- MoTaAsP in Imm2, No. 44: PBEsol (remark: without LO-TO splitting) ω_max(Γ) 403 cm⁻¹
- CsRbSeF6 in P3m1: PBEsol (remark: without LO-TO splitting) ω_max(Γ) 517 cm⁻¹